Simulation summary

Compound & Space group & Case & measured & Functional & Remark & Net moment [μB/atom] \\
\hline
NiMgO₂ & I4₁/amd & +1% equibiaxial strain in (001) & - & AM05+SOC & not the ground state & 0.38 \\
L12 FeNi₃ & - & -2% uniaxial deformation along [110] & unstrained Fe0.25Ni0.75 (Pm-3m): saturation moment per atom 1.22 μB (single crystal, 300 K, atomically ordered, volume magnetization) & r²SCAN & - & 1.32 \\
ordered Ti₂CoAl₁.₅Ga₁.₅ & I4/mmm & - & - & r2SCAN+SOC & - & 0.10 \\
NiFe₂Mn₂ & I4mm & +0.5% uniaxial deformation along [001] & - & PBEsol & doubtful & 0.85 \\
Mn₂HfO₆ & P3̄1m & - & - & DD-RSH-CAM & not the ground state & 0.67 \\
Mo₂CaO₄ & I4₁/amd & +2.4% uniaxial deformation along [100] & - & PBEsol & - & 0.00 \\
Mn₂Ba₃O₈ & R3̄m & - & - & HISS & - & 0.31 \\
FeMnLa₂O₆ & R3̄ & - & - & PBEsol & - & 0.70 \\
anti-ThCr2Si2-type BiEr₂O₂ & - & - & - & LDA & - & 1.13 \\
DyMn2O6 & P-31m & - & - & PBEsol & not the ground state & 1.16 \\
Al₂Co₃Fe & P4/mmm & - & - & BLYP & - & 0.85 \\
Ba2RuZnO6 & Fm-3m & +2% uniaxial strain along [111], other dimensions held & - & PBEsol & not the ground state & 0.20 \\
Cd3Mn2SeTe4 & I-4m2 & - & - & LDA+U+SOC & not the ground state & 1.00 \\
PdMnFe₂ & Cmmm & - & - & PBEsol+SOC & not the ground state & 2.04 \\
CrGa₂N₃ & C2/m & - & - & PBE0 & - & 0.00 \\
WMoOF₈ & Cm & - & - & PBEsol+SOC & - & 0.18 \\
WMn2Pt & P4/mmm & +1.6% uniaxial strain along [110], other dimensions held & - & WC & - & 0.53 \\
Cs2MoF5 & P4/mmm & - & - & r²SCAN & not the ground state & 0.38 \\
Mn₂CaAs₂ & P3̄m1 & (0001) biaxial strain, ε_∥ = +3%, ε_⊥ = 0 & - & HSE06 & not the ground state & 2.00 \\
FeSr₂O₂Cl₂ & I4/mmm & - & - & PBEsol+SOC & - & 0.51 \\
HfMnF₆ & P1̄ & - & - & HISS & doubtful & 0.00 \\
ordered CsNa₀.₅Li₀.₅MnTe₂ & C222 & - & - & PBEsol & not the ground state & 1.00 \\
FeSr₂BaO₅ & Immm & - & - & r2SCAN+rVV10 & - & 0.30 \\
Al₃CuTi₂ & R3̄m & +0.75% equibiaxial strain in (112̄0) & - & HSE06 & - & 0.32 \\